Computed values

cubic lithium tantalum fluoride LiTaF6 (space group #225) | r2SCAN+SOC | valence-band split-off energy: 0.033 eV | spin-orbit-induced spin splitting in the valence band: 0.00 meV | spin-splitting parameter α of the valence band: 0.00 eV Å | ΔSO (conduction band): 0.49 eV | CB spin splitting: 0.00 meV
tetragonal lithium copper iodide LiCuI2 (space group #122) | r2SCAN+SOC | valence-band split-off energy: 0.32 eV | spin-orbit-induced spin splitting in the valence band: 0.00 meV | spin-splitting parameter α of the valence band: 0.06 eV Å | CB spin splitting: 0.00 meV
CuCo4GaSe8 (space group F-43m) | r2SCAN+SOC | valence-band split-off energy: 0.39 eV | spin-orbit-induced spin splitting in the valence band: 0.00 meV | CB spin splitting: 0.00 meV
cubic zinc oxide ZnO (space group #216) | r2SCAN+SOC | valence-band split-off energy: 0.042 eV | spin-orbit-induced spin splitting in the valence band: 0.00 meV | CB spin splitting: 0.00 meV
Rb2HfBr5F (space group I4mm) | r2SCAN+SOC | valence-band split-off energy: 0.25 eV | spin-orbit-induced spin splitting in the valence band: 0.00 meV | CB spin splitting: 0.00 meV
monoclinic lithium hafnium sulfide Li2HfS3 (space group #12) | r2SCAN+SOC | valence-band split-off energy: 0.15 eV | spin-orbit-induced spin splitting in the valence band: 0.00 meV | spin-splitting parameter α of the valence band: 0.00 eV Å | CB spin splitting: 0.00 meV | conduction band spin splitting parameter αc: 0.00 eV Å
tetragonal Mg3AsN (space group #127) | r2SCAN+SOC | valence-band split-off energy: 0.20 eV | spin-orbit-induced spin splitting in the valence band: 0.00 meV | spin-splitting parameter α of the valence band: 0.00 eV Å | CB spin splitting: 0.00 meV | conduction band spin splitting parameter αc: 0.00 eV Å
orthorhombic zinc beryllium selenide ZnBeSe2 (space group #26) | r2SCAN+SOC | valence-band split-off energy: 0.40 eV | spin-orbit-induced spin splitting in the valence band: 0.00 meV | spin-splitting parameter α of the valence band: 0.14 eV Å | CB spin splitting: 0.00 meV | conduction band spin splitting parameter αc: 0.06 eV Å
tetragonal Ga2SiTe (space group #122) | r2SCAN+SOC | valence-band split-off energy: 0.43 eV | spin-orbit-induced spin splitting in the valence band: 0.00 meV | spin-splitting parameter α of the valence band: 0.05 eV Å | CB spin splitting: 0.00 meV
orthorhombic strontium calcium selenide Sr2CaSe3 (space group #71) | r2SCAN+SOC | valence-band split-off energy: 0.40 eV | spin-orbit-induced spin splitting in the valence band: 0.00 meV | spin-splitting parameter α of the valence band: 0.00 eV Å | CB spin splitting: 0.00 meV | conduction band spin splitting parameter αc: 0.00 eV Å
Rb2TeI6 (space group Fm-3m) | r2SCAN+SOC | valence-band split-off energy: 0.51 eV | spin-orbit-induced spin splitting in the valence band: 0.00 meV | spin-splitting parameter α of the valence band: 0.00 eV Å | CB spin splitting: 0.00 meV | conduction band spin splitting parameter αc: 0.00 eV Å
RaZn2P2 (space group I4/mmm) | r2SCAN+SOC | valence-band split-off energy: 0.21 eV | spin-orbit-induced spin splitting in the valence band: 0.00 meV | spin-splitting parameter α of the valence band: 0.00 eV Å | CB spin splitting: 0.00 meV | conduction band spin splitting parameter αc: 0.00 eV Å
tetragonal ordered Cd0.5Zn0.5SiP2 (space group #82) | r2SCAN+SOC | valence-band split-off energy: 0.067 eV | spin-orbit-induced spin splitting in the valence band: 1 meV | spin-splitting parameter α of the valence band: 0.07 eV Å | CB spin splitting: 0.00 meV | conduction band spin splitting parameter αc: 0.05 eV Å
FrLiCdS2 (space group I-4m2) | r2SCAN+SOC | valence-band split-off energy: 0.17 eV | spin-orbit-induced spin splitting in the valence band: 2 meV | spin-splitting parameter α of the valence band: 0.08 eV Å | CB spin splitting: 0.00 meV
trigonal lithium thorium antimonide Li2ThSb2 (space group #164) | r2SCAN+SOC | valence-band split-off energy: 0.53 eV | spin-orbit-induced spin splitting in the valence band: 0.00 meV | spin-splitting parameter α of the valence band: 0.00 eV Å | CB spin splitting: 0.00 meV | conduction band spin splitting parameter αc: 0.00 eV Å
K2Cd2Te2S (space group C2/m) | r2SCAN+SOC | valence-band split-off energy: 0.55 eV | spin-orbit-induced spin splitting in the valence band: 0.00 meV | spin-splitting parameter α of the valence band: 0.00 eV Å | CB spin splitting: 0.00 meV | conduction band spin splitting parameter αc: 0.00 eV Å
antifluorite Mg2Ge (space group #225) | r2SCAN+SOC | valence-band split-off energy: 0.19 eV | spin-orbit-induced spin splitting in the valence band: 0.00 meV | spin-splitting parameter α of the valence band: 0.00 eV Å | CB spin splitting: 0.00 meV | conduction band spin splitting parameter αc: 0.00 eV Å
rhombohedral Sr2SeBr2 (space group #166) | r2SCAN+SOC | valence-band split-off energy: 0.37 eV | spin-orbit-induced spin splitting in the valence band: 0.00 meV | spin-splitting parameter α of the valence band: 0.00 eV Å | CB spin splitting: 0.00 meV | conduction band spin splitting parameter αc: 0.00 eV Å
CaAgSb (space group F-43m) | r2SCAN+SOC | valence-band split-off energy: 0.57 eV | spin-orbit-induced spin splitting in the valence band: 0.00 meV | CB spin splitting: 7 meV | conduction band spin splitting parameter αc: 0.24 eV Å
tetragonal ordered InAs0.5P0.5 (space group #115) | r2SCAN+SOC | valence-band split-off energy: 0.22 eV | spin-orbit-induced spin splitting in the valence band: 0.00 meV | CB spin splitting: 0.00 meV
Cs3LaY2S6 (space group C2/m) | r2SCAN+SOC | valence-band split-off energy: 0.11 eV | spin-orbit-induced spin splitting in the valence band: 0.00 meV | spin-splitting parameter α of the valence band: 0.00 eV Å | CB spin splitting: 0.00 meV | conduction band spin splitting parameter αc: 0.00 eV Å
half-Heusler ScPtSb (space group F-43m) | r2SCAN+SOC | valence-band split-off energy: 0.65 eV | spin-orbit-induced spin splitting in the valence band: 0.00 meV | CB spin splitting: 15 meV | conduction band spin splitting parameter αc: 0.26 eV Å
MgZnS2 (space group Pmn21) | r2SCAN+SOC | valence-band split-off energy: 0.064 eV | spin-orbit-induced spin splitting in the valence band: 0.00 meV | spin-splitting parameter α of the valence band: 0.05 eV Å | CB spin splitting: 0.00 meV
half-Heusler ScAuSn (space group F-43m) | r2SCAN+SOC | valence-band split-off energy: 0.61 eV | spin-orbit-induced spin splitting in the valence band: 0.00 meV | CB spin splitting: 9 meV | conduction band spin splitting parameter αc: 0.30 eV Å
cubic ordered In0.875Al0.125P (space group #216) | r2SCAN+SOC | valence-band split-off energy: 0.095 eV | spin-orbit-induced spin splitting in the valence band: 0.00 meV | CB spin splitting: 0.00 meV
cubic ordered Mg0.25Hg0.75S (space group #215) | r2SCAN+SOC | valence-band split-off energy: 0.042 eV | spin-orbit-induced spin splitting in the valence band: 0.00 meV | CB spin splitting: 0.00 meV
Ag2CdSiTe4 (space group I-42m) | r2SCAN+SOC | valence-band split-off energy: 0.62 eV | spin-orbit-induced spin splitting in the valence band: 2 meV | spin-splitting parameter α of the valence band: 0.23 eV Å | CB spin splitting: 0.00 meV | conduction band spin splitting parameter αc: 0.08 eV Å
tetragonal rubidium lithium cadmium selenide RbLiCdSe2 (space group #119) | r2SCAN+SOC | valence-band split-off energy: 0.35 eV | spin-orbit-induced spin splitting in the valence band: 0.00 meV | CB spin splitting: 0.00 meV | conduction band spin splitting parameter αc: 0.05 eV Å
trigonal cesium calcium ruthenium hydride Cs2CaRuH6 (space group #164) | r2SCAN+SOC | valence-band split-off energy: 0.15 eV | spin-orbit-induced spin splitting in the valence band: 0.00 meV | spin-splitting parameter α of the valence band: 0.00 eV Å | CB spin splitting: 0.00 meV | conduction band spin splitting parameter αc: 0.00 eV Å
tetragonal copper indium iodide CuInI4 (space group #82) | r2SCAN+SOC | valence-band split-off energy: 0.41 eV | spin-orbit-induced spin splitting in the valence band: 0.00 meV | spin-splitting parameter α of the valence band: 0.11 eV Å | CB spin splitting: 0.00 meV | conduction band spin splitting parameter αc: 0.18 eV Å
tetragonal ordered Na0.5Li0.5Cl (space group #123) | r2SCAN+SOC | valence-band split-off energy: 0.13 eV | spin-orbit-induced spin splitting in the valence band: 0.00 meV | spin-splitting parameter α of the valence band: 0.00 eV Å | CB spin splitting: 0.00 meV | conduction band spin splitting parameter αc: 0.00 eV Å
monoclinic lithium zinc selenide Li4ZnSe3 (space group #9) | r2SCAN+SOC | valence-band split-off energy: 0.34 eV | spin-orbit-induced spin splitting in the valence band: 0.00 meV | spin-splitting parameter α of the valence band: 0.18 eV Å | CB spin splitting: 0.00 meV | conduction band spin splitting parameter αc: 0.06 eV Å